First-principles data

Compound; Symmetry; System; Functional; Result
L12 Ni3Fe; -; -1% [110] uniaxial strain; EAM (force field); "energy relative to the unstrained cell 0.683 meV/atom; uniaxial stress, positive in tension -2.028 GPa"
AlB3N4; Pm; -1% [001] uniaxial strain; rev-vdW-DF2; "energy relative to the unstrained cell 0.756 meV/atom; uniaxial stress, positive in tension -3.024 GPa"
BiTeS; C2/m; +2.4% [010] uniaxial strain; GGA-PBEsol; "energy relative to the unstrained cell 2.173 meV/atom; uniaxial stress, positive in tension 1.003 GPa"
HfSn2PtS8; C2/m; +3% biaxial strain in the (100) plane; PET-OMAD-S (machine-learned potential); "energy relative to the unstrained cell 7.023 meV/atom; mean in-plane stress, positive in tension 1.590 GPa"
Na2CsNbO4; I-42m; -1% biaxial strain in the (001) plane; DFT-LDA; "energy relative to the unstrained cell 1.169 meV/atom; mean in-plane stress, positive in tension -1.125 GPa"
alpha-BeO; -; strained +4.5% in shear between [1-100] and [11-20]; PET-MAD-S 1.6 (machine-learned potential); "energy relative to the unstrained cell 7.050 meV/atom; shear stress 7.343 GPa"
Li2MgGeTe4; I-4; (001)-plane biaxial strain: +2%, cell clamped out of plane; GGA-PBEsol; "energy relative to the unstrained cell 3.984 meV/atom; mean in-plane stress, positive in tension 0.995 GPa"
LuBrI2; P21/m; (010)-plane biaxial strain: +1.5%, cell clamped out of plane; r2SCAN+D3(BJ); "energy relative to the unstrained cell 1.039 meV/atom; mean in-plane stress, positive in tension 0.281 GPa"
8H-SiC; P63mc; +3% [0001] uniaxial strain; r2SCAN meta-GGA; "energy relative to the unstrained cell 15.73 meV/atom; uniaxial stress, positive in tension 16.00 GPa"
CaY2SnO6; R3; +4.5% biaxial strain in the (10-10) plane; r2SCAN+rVV10; "energy relative to the unstrained cell 35.66 meV/atom; mean in-plane stress, positive in tension 8.989 GPa"
HfZrTa2Ge2; I4mm; -1% [110] uniaxial strain; MACE-MPA-0 (machine-learned potential); "energy relative to the unstrained cell 1.803 meV/atom; uniaxial stress, positive in tension -3.141 GPa"
CdTe; -; strained +0.75% in shear between [110] and [001]; DFT-LDA; "energy relative to the unstrained cell 0.129 meV/atom; shear stress 0.167 GPa"
AgCd2GaTe4; I-42m; under biaxial strain of +1% in the (001) plane; GGA-PBEsol; "energy relative to the unstrained cell 0.873 meV/atom; mean in-plane stress, positive in tension 0.433 GPa"
Pd; -; (110)-plane biaxial strain: +1.6%, cell clamped out of plane; EAM (force field); "energy relative to the unstrained cell 9.510 meV/atom; mean in-plane stress, positive in tension 6.200 GPa"
GeSbSe3; R-3; uniaxial [1-100] strain of +1%, laterally clamped; DFT-LDA; "energy relative to the unstrained cell 0.537 meV/atom; uniaxial stress, positive in tension 0.791 GPa"
Hg2Zn3Se4Te; R3m; under biaxial strain of -1% in the (0001) plane; Hartree-Fock; "energy relative to the unstrained cell 1.845 meV/atom; mean in-plane stress, positive in tension -1.041 GPa"
MgO; P3m1; strained +1.2% in shear between [1-100] and [11-20]; r2SCAN meta-GGA; "energy relative to the unstrained cell 0.257 meV/atom; shear stress 0.580 GPa"
Ca2Y2AgAuTe6; Amm2; (001)-plane biaxial strain: +2%, cell clamped out of plane; r2SCAN meta-GGA; "energy relative to the unstrained cell 6.827 meV/atom; mean in-plane stress, positive in tension 1.762 GPa"
MgCd3Te4; P3m1; -1% [1-100] uniaxial strain; r2SCAN meta-GGA; "energy relative to the unstrained cell 0.413 meV/atom; uniaxial stress, positive in tension -0.376 GPa"
Be2HgZnSe4; Cm; strained +5.4% in shear between [100] and [010]; r2SCAN meta-GGA; "energy relative to the unstrained cell 5.039 meV/atom; shear stress 1.396 GPa"
CsAuMgTe2; Cmme; under biaxial strain of +1.5% in the (010) plane; GGA-PBEsol; "energy relative to the unstrained cell 1.219 meV/atom; mean in-plane stress, positive in tension 0.371 GPa"
YHOSe; P21/m; -4.5% biaxial strain in the (001) plane; WC; "energy relative to the unstrained cell 29.12 meV/atom; mean in-plane stress, positive in tension -6.380 GPa"
Na3H2At; I4/mmm; under biaxial strain of -1% in the (001) plane; MS-PBEl; "energy relative to the unstrained cell 0.808 meV/atom; mean in-plane stress, positive in tension -0.510 GPa"
SnGe3Si6; R3m; under biaxial strain of +2.4% in the (0001) plane; GFN1-xTB (tight binding); "energy relative to the unstrained cell 11.29 meV/atom; mean in-plane stress, positive in tension 3.068 GPa"
RbCsMgBrCl3; I4mm; (001)-plane biaxial strain: +3%, cell clamped out of plane; PET-OMAD-S (machine-learned potential); "energy relative to the unstrained cell 7.945 meV/atom; mean in-plane stress, positive in tension 1.269 GPa"
wurtzite-derived Zn2PN3; -; under biaxial strain of -2% in the (010) plane; r2SCAN meta-GGA; "energy relative to the unstrained cell 9.859 meV/atom; mean in-plane stress, positive in tension -7.657 GPa"
GaAlSSe2; Cc; under biaxial strain of -3% in the (001) plane; PET-MAD-S 1.6 (machine-learned potential); "energy relative to the unstrained cell 13.24 meV/atom; mean in-plane stress, positive in tension -3.161 GPa"
MgZnSn2As4; I-4; +2% biaxial strain in the (100) plane, other dimensions held; GGA-PBEsol; "energy relative to the unstrained cell 7.657 meV/atom; mean in-plane stress, positive in tension 2.221 GPa"
CaCu2SiS4; I-42m; +1.6% uniaxial strain along [100]; DFT-LDA; "energy relative to the unstrained cell 0.668 meV/atom; uniaxial stress, positive in tension 0.723 GPa"
Al3NPAs; Imm2; under biaxial strain of -3% in the (001) plane; PET-OMat-S (machine-learned potential); "energy relative to the unstrained cell 13.78 meV/atom; mean in-plane stress, positive in tension -4.121 GPa"
chalcopyrite AgInS2; -; (001)-plane biaxial strain: -4.5%, cell clamped out of plane; PET-OMat-S (machine-learned potential); "energy relative to the unstrained cell 40.04 meV/atom; mean in-plane stress, positive in tension -6.284 GPa"
K2HfH6; P-62m; under biaxial strain of +1.5% in the (0001) plane; TM; "energy relative to the unstrained cell 1.371 meV/atom; mean in-plane stress, positive in tension 1.317 GPa"